Calculated properties

Zn₂MoO₄(TeO₃) in P2₁, monoclinic; r2SCAN meta-GGA; calculated Kane energy of the transition across the least direct gap: 1.05 eV
I₃Cl in Pmmn, orthorhombic; r²SCAN+rVV10; calculated Kane energy of the transition across the least direct gap: 0.12 eV